Calculations on Ba2SnP2F2 (P-4m2, tetragonal) (gap: HSE06, wavelength: 589, thickness: 500) with r2SCAN with independent particles and HSE06's gap, at 589 nm yield a real part of the complex refractive index at 589 nm of 2.82 and a birefringence at a wavelength of 589 nm of 0.062.